Calculated properties

compound	symmetry	system	functional	distance from the Hf atom to its nearest neighbour, Se (charge +2) [Å]	displacement of the Hf atom from the lattice site (charge +2) [Å]	distance from the Hf atom to its nearest neighbour, Se (charge +1) [Å]	displacement of the Hf atom from the lattice site (charge +1) [Å]	distance from the Hf atom to its nearest neighbour, Se (charge 0) [Å]	displacement of the Hf atom from the lattice site (charge 0) [Å]
tetragonal ordered Mg0.5Zn0.5Se	P-4m2	Hf dopant on a Mg site (Hf(Mg)), an ordered alloy	DD-RSH-CAM	2.53	0.00	2.57	0.01	2.54	0.40